Computed values

formula & space group & functional & result \\
\hline
Ti4CoIrAl4 & P-1 & r²SCAN & density of states within about 0.4 eV of the Fermi level 0.637 states/eV per atom; spin polarisation near the Fermi level 2.63 %; largest spin moment on one atom 1.474 μB \\
Al$_{6}$Ir$_{2}$CoTi$_{3}$ & Cmmm & HISS & density of states within about 0.4 eV of the Fermi level 0.371 states/eV per atom \\
Nb2CuAg3 & P-6m2 & HSE & density of states within about 0.4 eV of the Fermi level 0.279 states/eV per atom; shear modulus (Hill average) 68.47 GPa; Young's modulus (Hill average) 176.6 GPa; highest zone-centre vibration of the computed cell 232.0 cm⁻¹; energy of mixing from NbCu2 and NbAg2 in the P6/mmm structure 27.60 meV/atom; Poisson's ratio (Hill average) 0.289 \\
BaSrIn2Al2 & P4mm & rMS-RPBEl & density of states within about 0.4 eV of the Fermi level 0.322 states/eV per atom \\